| Formula | Space group | Case | Method | Result |
|---|---|---|---|---|
| Ag2HgPbSTe3 | Cm | - | GGA-PBEsol | volume 31.1 Å³/atom |
| triclinic SrB2SiS6 | P1 | - | r²SCAN+D4 | hole mass (harmonic mean over directions) 1.634 m_e |
| tetragonal Co4Zn | I4/m | at 16 GPa | LDA (VWN) | density of states within about 0.2 eV of the Fermi level 1.220 states/eV per atom; spin polarisation near the Fermi level -63.85 %; largest spin moment on one atom 1.415 μB |
| orthorhombic Bi2S2BrI | Pmm2 | - | DSH+SOC | calculated smallest direct gap 1.641 eV |
| monoclinic Pd4AuIn | C2/m | at 6 GPa | r²SCAN | lowest optical phonon at the zone centre (negative if imaginary) 101.9 cm⁻¹ |
| orthorhombic Al3As2Sb | Imm2 | - | HSE | calculated band gap 1.71 eV |
| trigonal RbInAsH | P3m1 | - | r²SCAN | mean electron effective mass 0.10 m_e |
| stannite Cu2HgGeTe4 | I-42m | - | PET-OMAD-S (machine-learned potential) | volume 28.2 Å³/atom |
| rhombohedral Sr2AsCl | R-3m | +3% biaxial strain in the (0001) plane | r²SCAN | lattice constant a 4.648 Å; lattice constant c 20.67 Å; density 3.678 g/cm³; mean distance to the nearest neighbour 3.144 Å; shortest distance from Sr to its first shell of neighbours 3.096 Å; longest distance from Sr to its first shell of neighbours 3.289 Å |
| rhombohedral SrInGaSnO6 | R3 | - | r²SCAN+D3(BJ)-ATM | mean electron effective mass 0.25 m_e |
| Cd5ZnSTe5 | P3m1 | - | HSE | calculated band gap 1.17 eV |
| tetragonal Cd5SSe4 | I-4 | - | Stillinger-Weber (force field) | elastic constant C44 37.72 GPa; highest zone-centre vibration of the computed cell 346.4 cm⁻¹; Poisson's ratio (Hill average) 0.249; longitudinal speed of sound in a polycrystal 4.213 km/s; transverse speed of sound in a polycrystal 2.434 km/s; elastic Debye temperature 267.9 K |